Simulation summary

Within r2SCAN+rVV10, the reaction Ga* + 3 F* + 2 HCl(g) → Ga vacancy + GaFCl2(g) + 2 HF(g) at a top Ga atom (originally bonded to 5 F) on 5-coordinated surface site of GaF3 (01-12) (surface unit cell of 2.01 nm²) (remark: this method missed its lab check on which materials etch) is found to have an overall reaction energy per removed atom of 3.96 eV. The reaction Zr* + 4 F* + 4 Ga(NMe2)3(g) → Zr vacancy + Zr(NMe2)4(g) + 4 GaF(NMe2)2(g) at a top Zr atom (originally bonded to already come out onto the surface, 6.4 Å from its site, and has 6 F) on fluorinated (-111) surface of monoclinic ZrO2 with 18.0 F atoms per nm² (1.33 nm² supercell with the surface rebuilt) was studied in rev-vdW-DF2//r2SCAN+rVV10 (remark: r2SCAN+rVV10 missed its lab check on which materials etch; the surface has many rebuilt forms, and lower ones may exist; the surface is metastable, as it has a lower form), where its overall reaction energy per removed atom equals 3.95 eV. Within ωB97M-V//r2SCAN+rVV10, the etch reaction LaCl3(s) + 2 Hacac(g) → LaCl(acac)2(g) + 2 HCl(g) of bulk LaCl3 [P63/m] (remark: only r2SCAN+rVV10 has a lab check's verdict) is found to have an overall reaction energy per removed atom of 2.73 eV. The etch reaction ZnO(s) + 2 HCl(g) + CO(g) → ZnCl2(CO)(g) + H2O(g) of bulk ZnO [P63mc] was studied in ωB97M-V//r2SCAN+rVV10 (remark: only r2SCAN+rVV10 has a lab check's verdict), where its overall reaction energy per removed atom equals -0.12 eV. The reaction Zr* + 4 F* + Hacac(g) → Zr vacancy + ZrF3(acac)(g) + HF(g) at a top Zr atom (originally bonded to 6 F) on β-ZrF4 (100) facet (surface unit cell of 1.54 nm²) was studied in HSE06-D3(BJ)//r2SCAN+rVV10 (remark: r2SCAN+rVV10 missed its lab check on which materials etch), where its overall reaction energy per removed atom equals 2.87 eV. Within r2SCAN+rVV10, the reaction Zn* + 2 F* + 2 Hacac(g) → Zn(acac)2(g) + 2 HF(g) at the added Zn atom (originally bonded to 5 F) on (110) surface of ZnF2 with one extra ZnF2 unit (surface unit cell of 1.65 nm²) (remark: this method missed its lab check on which materials etch) is found to have an overall reaction energy per removed atom of 1.46 eV. Within RPBE//r2SCAN+rVV10, the etch reaction HfF4(s) + 3 HNMe2(g) → HfF(NMe2)3(g) + 3 HF(g) of HfF4 bulk phase [C2/c] (remark: only r2SCAN+rVV10 has a lab check's verdict) is found to have an overall reaction energy per removed atom of 4.24 eV. Within ωB97M-V//r2SCAN+rVV10, the reaction Al* + 3 F* + 2 Hhfac(g) → Al vacancy + AlF(hfac)2(g) + 2 HF(g) at a top Al atom (originally bonded to 5 F) on α-AlF3(11-20) (surface unit cell of 1.39 nm²) (remark: r2SCAN+rVV10 missed its lab check on which materials etch) is found to have an overall reaction energy per removed atom of 2.98 eV.